- model 480666 of the silicon (001) surface with 3 chlorine, 1 phosphorus and 1 silicon atoms added: DFT-r2SCAN energy from the start -0.26 eV